Calculated properties

r2SCAN+rVV10 gives rhombohedral U3CeRb4Te8 (#166) a site moments (Ce) of 1.09 μB and a site moments (U) of 2.80 μB.
r2SCAN gives monoclinic RuLiNaF6 (#15) a site moments (Ru) of 1.18 μB.
r2SCAN gives alpha-GdB3O6 a site moments (Gd) of 6.88 μB.
r2SCAN+U+rVV10 predicts that C8H18Cl3FeN2O6 (C2) has a site moments (Fe) of 4.00 μB.
r2SCAN+rVV10 predicts that rhombohedral InPdSrBa (#160) has a site moments (Pd) of 0.06 μB and a site moments (In) of 0.05 μB.
r2SCAN gives monoclinic Au6Pd2Mn3 (#12) a site moments (Pd) of 0.04 μB.
r2SCAN gives Na3Mn3VSe8 (R-3m) a site moments (Mn) of 3.83 μB and a site moments (V) of 1.75 μB.
r2SCAN+U gives rhombohedral CsCrC2O6 (#148) a site moments (Cr) of 2.47 μB.
r2SCAN+U gives monoclinic IrPuRbO6 (#12) a site moments (Ir) of -0.69 μB.
r2SCAN+rVV10 predicts that Cs2CeP2S7 (C2) has a site moments (Ce) of 0.99 μB.
r2SCAN predicts that orthorhombic Rh4Fe3Mg (#47) has a site moments (Mg) of -0.05 μB.
r2SCAN+rVV10 predicts that trigonal Ca2AgCs3Cl9 (#164) has a site moments (Ag) of 0.40 μB.
r2SCAN gives orthorhombic Co5Mn6Cr (#65) a site moments (Cr) of -2.86 μB.
r2SCAN+rVV10 gives orthorhombic PuBa2RbBr8 (#47) a site moments (Pu) of 4.88 μB.
r2SCAN+U gives Ag2MnTeO6 (R3) a site moments (Mn) of 2.69 μB.
r2SCAN+U predicts that trigonal MoVLiF6 (#163) has a site moments (V) of 2.27 μB, a site moments (Mo) of 1.81 μB and a site moments (F) of 0.03 μB.